Formula; Symmetry; Theory; γ_RPA [J/m²]
YAuO2; R-3m; RPA on RPBE's orbitals, for r²SCAN's lowest face; 0.86
B33 HfPt; Cmcm; RPA on RPBE's orbitals, for r²SCAN's lowest face; 1.99